Calculated properties

Task: estimate the PBEsol+U+V (U and V by linear response) result for Co2O3 (space group R-3c) (element: Co).
Answer: highest PBEsol+U+V on-site magnetic moment 0.00 Bohr magnetons

Task: estimate the PBEsol+U+V (U and V by linear response) result for rhombohedral Mo2O3 (space group R-3c, no. 167) (element: Mo).
Answer: highest PBEsol+U+V on-site magnetic moment 1.69 Bohr magnetons

Q: What does PBEsol+U+V (U and V by linear response) give for rhombohedral CrO6OsSr2 (space group R-3, no. 148) (element: Os)?
A: The highest PBEsol+U+V on-site magnetic moment is 2.36 Bohr magnetons.

Task: estimate the PBEsol+U+V (U and V by linear response) result for monoclinic Mn2O3 (space group Cc, no. 9) (element: Mn).
Answer: highest PBEsol+U+V on-site magnetic moment 3.54 Bohr magnetons

Task: estimate the PBEsol+U+V (U and V by linear response) result for trigonal CaMgMnN2 (space group P-3m1, no. 164) (element: Mn).
Answer: highest PBEsol+U+V on-site magnetic moment 3.83 Bohr magnetons

Q: What does PBEsol+U+V (U and V by linear response) give for tetragonal CoO6RuSr2 (space group I4/m, no. 87) (element: Co)?
A: The highest PBEsol+U+V on-site magnetic moment is 2.90 Bohr magnetons.

Task: estimate the PBEsol+U+V (U and V by linear response) result for tetragonal BaMn2P2 (space group I4/mmm, no. 139) (element: Mn).
Answer: highest PBEsol+U+V on-site magnetic moment 4.12 Bohr magnetons

Task: estimate the PBEsol+U+V (U and V by linear response) result for orthorhombic FeKO2 (space group P2_12_12_1, no. 19) (element: Fe).
Answer: highest PBEsol+U+V on-site magnetic moment 3.58 Bohr magnetons